First-principles data

r2SCAN meta-GGA predicts that scandium interstitial migration in WN (tungsten mononitride) in Pm3̄m, cubic (remark: a structure wasn't relaxed in its final electronic state) has a Bader atomic charge of scandium in the transition-state configuration of 1.69 e, a transition-state scandium magnetic moment of 0 μB, a defect relaxation volume in the saddle-point configuration of 17.8 Å^3 and a shortest Sc–N separation in the transition-state geometry of 1.88 Å.
r2SCAN meta-GGA gives scandium diffusion by exchange with a vacancy in HfC (hafnium(IV) carbide) in Fm3̄m, cubic (on the Hf sublattice, in a pair with one Hf vacancy) a Bader atomic charge of scandium in the transition-state configuration of 1.71 e, a transition-state scandium magnetic moment of 0 μB, a defect relaxation volume in the saddle-point configuration of 4.7 Å^3 and a shortest Sc–C separation in the transition-state geometry of 2.11 Å.